Simulation summary

crystal & space group & case & experiment & method & remark & result \\
\hline
orthorhombic HfZrSi$_{2}$ & #26 & (010) facet, 5.2-Å-thick slab & - & DFT-PBE & doubtful: it includes the strain energy of another functional's geometry & surface formation energy 2.29 J/m2 \\
trigonal antimony triiodide & - & - & formation enthalpy -23 kcal/mol (BiI3 type, 298 K) & MACE-MPA-0+D3(BJ) (machine-learned potential) & - & formation enthalpy -0.71 eV atom⁻¹ \\